First-principles data

We ran AM05 on a Ti atom occupying a Nb lattice site (site 1 of 2) in orthorhombic ZrNb2VN4 (space group Pmm2, No. 25) (1-in-8 replacement) (remark: doubtful: it includes the strain energy of another functional's geometry) and found that its energy of substitution is -1.0 eV. We ran DFT-r2SCAN on a Pd atom occupying a Cu lattice site (site 1 of 2) in hexagonal Cu6ZnGa (space group P-6m2, No. 187) (1-in-18 replacement) and found that its energy of substitution is -0.7 eV. When Na substituting for Zr in ZrIr5P (space group P4/mmm) (1 in 4) is calculated with MACE-MPA-0 (machine-learned potential), the energy of substitution is 4.5 eV. We ran DFT-HSE06 on a K atom occupying a Ba lattice site in tetragonal Ba2CuN2 (space group I4/mmm, No. 139) (1-in-10 replacement) and found that its energy of substitution is 2.5 eV. We ran vdW-DF2 on a Se atom occupying a B lattice site (6-fold site) in hexagonal Ru2B3 (space group P6_3/mmc, No. 194) (1-in-24 replacement) (remark: doubtful: it includes the strain energy of another functional's geometry) and found that its energy of substitution is 4.6 eV. We ran PET-OMat-S+D3(BJ) (machine-learned potential) on Re substituting for In (site 2 of 2) in epsilon-InSe (space group P-6m2) (1 in 16) and found that its energy of substitution is 3.6 eV. When a Ni atom occupying a Cu lattice site (2-fold site) in triclinic copper antimony disulfide (CuSbS2) (space group P-1, No. 2) (1-in-8 replacement) is calculated with DFT-PBEsol, the energy of substitution is 0.0 eV. We ran SG4 on a Ge atom occupying a Si lattice site in hexagonal pentaniobium trisilicide (Nb5Si3) (space group P6_3/mcm, No. 193) (1-in-12 replacement) (remark: doubtful: it includes the strain energy of another functional's geometry) and found that its energy of substitution is 0.4 eV. We ran DFT-r2SCAN on Ge substituting for C (next to 3 Si and 1 Ti) in NbTi2Si2C5 (space group P3m1) (1 in 15) and found that its energy of substitution is 1.6 eV. We ran DFT-r2SCAN on a Sr atom occupying a Ba lattice site in rhombohedral barium disilicide (BaSi2) (space group R-3m, No. 166) (1-in-8 replacement) and found that its energy of substitution is 0.0 eV. When In substituting for Nb in AlB2-type NbB2 (space group P6/mmm) (1 in 8) is calculated with DFT-r2SCAN, the energy of substitution is 5.6 eV. When an Ir atom occupying a Co lattice site in cubic Nb3Co (space group Pm-3n, No. 223) (1-in-8 replacement) is calculated with DFT-PBEsol, the energy of substitution is -1.4 eV.